First-principles data

When Ir3Ge7-type Mo3Sb7 is calculated with PBEsol (remark: doubtful), the DOS near EF (about ±0.4 eV) is 0.706 states/eV per atom.